HSE06 gives RbK3Nb4N8 in P-4 a density of 3.82 g/cm^3 and an energy relative to competing phases of 8 meV per atom. isotropic Eliashberg theory in PBEsol gives Zr2NbIn in P4/mmm an isotropic Migdal–Eliashberg critical temperature of 4.4 K.